DFT results

With DFT-PBEsol, we obtain for Ni2ZnO4 in I41/a a density of 6.04 g cm⁻³, an energy above the lowest-energy combination of other phases of -1 meV/atom and a density of states at the Fermi level of 0.41 per eV per atom.
In experiments on ZnTiO3 (R-3), the band gap is 3.1 eV and the density is 5.12 g/cm³ (298 K). Calculations on ilmenite-type zinc metatitanate in R-3 with DFT-HSE06 yield a calculated minimum vertical gap between the valence and conduction bands of 4.88 eV, a density of 5.19 g cm⁻³ and an energy above the lowest-energy combination of other phases of 25 meV/atom.
In the lab, LiTaO3 (R3c) shows a formation enthalpy of -2.9418 eV/atom (hexagonal, 298 K). Calculations on ferroelectric lithium tantalate with DFT-r2SCAN yield a formation energy per atom of -2.95 eV per atom.
With DFT-r2SCAN, we obtain for the (10-11) surface of Sc3Fe7B2 in R-3m a work function φ of 3.37 eV.